Computed values

Q: What does ωB97M-V//PBE0-D3(BJ) give for the gas-phase reaction TaCl4(NSi2H6) → TaCl4 + NSi2H6 (NSi2H6: disilylamido) (remark: not checked against measurements)?
A: The bond dissociation energy at 298 K (as an enthalpy) is 364.2 kJ/mol, the ΔG (298 K, 1 bar) is 301 kJ/mol, the ΔG (500 K, 1 bar) is 260 kJ/mol and the ΔG (700 K, 1 bar) is 220 kJ/mol.

Task: estimate the r²SCAN-D4/SMD//B3LYP-D4 with no outer waters and a literature proton hydration energy result for the aqueous protolytic equilibrium [Ru(C3H3O4)(H2O)4]²⁺ ⇄ [Ru(C3H2O4)(H2O)4]⁺ + H⁺ (ligand, in any protonation state: malonate) (remark: the same calculation in ωB97M-V/SMD missed its lab check; the method's mean absolute error on like measurements is 4.0 log units).
Answer: acidity constant pK_a at 25 °C -4.4

Q: What does LAK on r²SCAN geometries give for an O atom (bonded to 4 In; 2.90 Å from the defect) at interstitial H (charge +1; as a hydroxyl; nearest metals In at 2.5 Å, Ga at 2.6 Å, In at 2.7 Å, In at 2.7 Å and In at 2.8 Å) in amorphous oxide with a metal composition of In:Ga:Zn = 3:1:1 (remark: such values missed their lab check; a learned potential made the glass)?
A: The C_Q(¹⁷O) is -2.87 MHz.

Q: What does optB88-vdW//rev-vdW-DF2 give for the reaction acac* → CH3C(O)CHC(CH2)O* + H* on Si-terminated PtSi(011) (axes b < a < c) (acac: acetylacetonate) (remark: the same calculation in rev-vdW-DF2 missed its lab check)?
A: The E_TS − E_IS, with the adsorbed reactant as initial state is 0.42 eV.

Q: What does HSE06-D3(BJ)//r²SCAN+rVV10 give for the reaction [C4H10O3P]* + Ru(chd)(CO)3 → [C4H10O3P]Ru(chd)(CO)2* + CO (Ru(chd)(CO)3 = tricarbonyl(1,3-cyclohexadiene)ruthenium) at a full inhibitor layer of butylphosphonic acid (bound by BuPO3H2 + OH* → PC4H10O3* + H2O; 3.4 per nm²) on amorphous SiO2 with 4.1 OH per 100 Å² of surface (1.45 nm² cell) (remark: not checked against measurements; one patch of a glass that a learned potential made; the slab has a lower form)?
A: The energy change of reaction from isolated reactants to adsorbed products is 0.77 eV and the reaction energy including product desorption, relative to the separated reactants is 0.97 eV.

Q: What does ωB97X-D3(BJ) give for gaseous Rh(C2H4)2Cl?
A: The dipole moment is 4.75 D.

Task: estimate the r²SCAN+rVV10//rev-vdW-DF2 result for the reaction MoH(Cp)* → Mo(Cp)* + H* on Mo(110) (remark: the same calculation in rev-vdW-DF2 missed its lab check).
Answer: E_TS − E_IS, with the adsorbed reactant as initial state 0.34 eV

Q: What does RPBE give for the Σ21 (541)[-111] symmetric tilt grain boundary in bcc Ta (remark: not checked against measurements; may depend on the cell's size)?
A: The interfacial work of separation is 3.69 J m⁻².